gas-phase reaction Mo(MeCp)(CO)(NO) + Si(NH2)(OSiH3)3 → MoH(NHSi(OSiH3)3)(MeCp)(CO)(NO), second reactant: a molecular model of an amino group on oxide; surface modeled: silicon oxynitride | ωB97X-D3(BJ) | entropy of activation at 298 K and 1 bar (singlet pathway, from separated reactants): -228.9 J/(mol K) | ZPE(TS) − ΣZPE(isolated reactants) for the singlet path: -5.2 kJ mol⁻¹
the gas-phase oxidative addition Rh(C2H4)2(acac) + PH3 → RhH(C2H4)2(acac)(PH2), acac: acetylacetonate | ωB97X-D3(BJ) | entropy of activation at 298 K and 1 bar (singlet pathway, from separated reactants): -154.1 J/(mol K) | ZPE(TS) − ΣZPE(isolated reactants) for the singlet path: 4.4 kJ mol⁻¹
gas-phase silylation Cu(iPr-amd) + SiH2Cl2 → Cu(SiHCl2) + HiPr-amd, HiPr-amd: N,N'-diisopropylacetamidine, iPr-amd: N,N'-diisopropylacetamidinate | ωB97X-D3(BJ) | entropy of activation at 298 K and 1 bar (singlet pathway, from separated reactants): -181.7 J/(mol K) | ZPE(TS) − ΣZPE(isolated reactants) for the singlet path: -2.9 kJ mol⁻¹
gas-phase conversion of InCl₃ to In(PH₂)Cl₂ via protonolysis by PH₃ with release of HCl | ωB97X-D3(BJ) | entropy of activation at 298 K and 1 bar (singlet pathway, from separated reactants): -141.4 J/(mol K) | ZPE(TS) − ΣZPE(isolated reactants) for the singlet path: -3.1 kJ mol⁻¹
gas-phase conversion of SiCl₂F₂ to SiClF₃ via protonolysis by HF with release of HCl | ωB97X-D3(BJ) | entropy of activation at 298 K and 1 bar (singlet pathway, from separated reactants): -134.9 J/(mol K) | ZPE(TS) − ΣZPE(isolated reactants) for the singlet path: -3.3 kJ mol⁻¹
gas-phase abstraction Al(CH3CH(CH3)O)(CH3)2 + CF3 → Al(CH3CH(CH3)O)(CH2)(CH3) + CHF3 | ωB97X-D3(BJ) | doublet TS entropy relative to isolated reactants (T = 298 K, p = 1 bar): -177.3 J/(mol K) | zero-point energy correction to the activation enthalpy from separated reactants (doublet pathway): -9.5 kJ mol⁻¹
protolysis reaction VCl₄(g) + CH₃CH(CH₃)OH(g) → V(CH₃CH(CH₃)O)Cl₃(g) + HCl(g) | ωB97X-D3(BJ) | doublet TS entropy relative to isolated reactants (T = 298 K, p = 1 bar): -169.4 J/(mol K) | zero-point energy correction to the activation enthalpy from separated reactants (doublet pathway): -10.1 kJ mol⁻¹
the gas-phase oxidative addition Cu(acac) + NH3 → CuH(acac)(NH2), acac: acetylacetonate | ωB97X-D3(BJ) | entropy of activation at 298 K and 1 bar relative to the separated reactants on the triplet path: -127.0 J/(mol K) | zero-point energy contribution to the activation enthalpy relative to the separated reactants on the triplet pathway: -17.1 kJ mol⁻¹
gas-phase reaction Hf(CH3O)(MeCp)2(CH3) + cyclo[OSiH2OSiH2OSiH2] → Hf(OSiH2OSiH2OSiH2(cyclo[C(CH3)CHCHCHCH]))(CH3O)(MeCp)(CH3), second reactant: a molecular model of a siloxane ring of three Si; surface modeled: silica | ωB97X-D3(BJ) | entropy of activation at 298 K and 1 bar (singlet pathway, from separated reactants): -207.1 J/(mol K) | ZPE(TS) − ΣZPE(isolated reactants) for the singlet path: 3.1 kJ mol⁻¹
formation of CuH(GeH₃)Cl from CuCl and GeH₄ by gas-phase oxidative addition | ωB97X-D3(BJ) | entropy of activation at 298 K and 1 bar relative to the separated reactants on the triplet path: -87.8 J/(mol K) | zero-point energy contribution to the activation enthalpy relative to the separated reactants on the triplet pathway: -8.5 kJ mol⁻¹
the gas-phase addition RuOF4 + HBr → Ru(OH)BrF4 | ωB97X-D3(BJ) (remark: spin-contaminated) | entropy of activation at 298 K and 1 bar relative to the separated reactants on the triplet path: -124.5 J/(mol K) | zero-point energy contribution to the activation enthalpy relative to the separated reactants on the triplet pathway: -6.0 kJ mol⁻¹